Calculated properties

compound, symmetry, case, functional, remark, result
Re (rhenium), "P6_3/mmc, No. 194", "one hydrogen atom captured by a single vacancy, nearest neighbors of H: 3 Re", r2SCAN meta-GGA, -, vibrational energy ħω of H in the fixed host (lowest of three modes) 124 meV; vibrational energy ħω of H in the fixed host (middle of three modes) 124 meV; vibrational energy ħω of H in the fixed host (highest of three modes) 148 meV
surface reaction H2* → 2 H* over the Al-terminated (110) plane of Al3Ti, -, -, r²SCAN+rVV10//rev-vdW-DF2, not checked against measurements, reaction energy (each species adsorbed separately) -0.32 eV
acac* + H2O2* → Hacac* + OOH* on Ir(111), -, "Hacac: acetylacetone (enol), acac: acetylacetonate", harmonic transition-state theory on RPBE//rev-vdW-DF2, a lower minimum lies just before the saddle, "log10 of the forward rate constant in s⁻¹ (200 °C, per site at unit coverages) 11.3; log10 of the forward rate constant in s⁻¹ (300 °C, per site at unit coverages) 11.5; log10 of the forward rate constant in s⁻¹ (400 °C, per site at unit coverages) 11.5"
Co adatom on Pd(111), -, -, RPBE, the same calculation in r2SCAN+rVV10 missed its lab check on metal adatoms; the slab's magnetism may be an artefact, adsorption energy from the free atom (negative if bound) -3.050 eV
"hydroxylated anatase TiO2(001), with 4.7 terminal OH per nm², after adsorbing 4.7 HCl per nm²", -, "removal of one surface atom as TiCl4(g), 1.28 nm² cell", r²SCAN+rVV10, not checked against measurements; an upper bound, "removal energy (at the easiest site found, with any ligands taken from the surface) 4.53 eV"
cleavage of the Ge–O bond by HF in water for the GeCl3-OGeH3 cluster model of GeO2, -, "3 additional explicit H₂O, etchant at 1 mol L⁻¹, associative reaction path", r²SCAN-D4/SMD//B3LYP-D4, this method missed its lab check, "Gibbs energy barrier at 25 °C (largest rise from the reactants or any minimum reached first) 36.1 kJ/mol; log10 of the Eyring rate per bond in s⁻¹ (25 °C, 1 mol/L of etchant) 6.5"
InGaZnO4 quenched into the amorphous state at 3 K ps⁻¹, -, "O atom (bonded to 2 In, 1 Ga and 1 Zn; 3.83 Å from the defect) at interstitial H (charge -1; as H on metal; nearest metals Zn at 1.8 Å, In at 2.0 Å, Zn at 2.1 Å, Ga at 3.1 Å and Ga at 3.4 Å)", r2SCAN meta-GGA, "not checked against measurements; a learned potential made the glass; usually not the lowest form at this charge; includes a lasting rearrangement of the glass; without the cell's charged background, about 0.2 eV higher per unit of positive charge; with the core hole its sign may differ", initial-state O 1s binding-energy shift (relative to its element's mean in the defect-free film) 0.19 eV; initial-state O 1s binding-energy shift (relative to the same atom without the defect) -0.17 eV
pristine TiN(100), -, "reaction Ru(C6H6)(chd) → Ru(chd)* + C6H6* (Ru(C6H6)(chd) = (benzene)(1,3-cyclohexadiene)ruthenium) at a full inhibitor layer of bis(dimethylamino)dimethylsilane (bound by SiMe2(NMe2)2 → SiC4H12N* + C2H6N*; 1.1 per nm²), less one molecule per cell,, A = 1.78 nm² per cell", optB88-vdW//r²SCAN+rVV10, not checked against measurements, reaction energy (from the separated reactants to the adsorbed products) -2.08 eV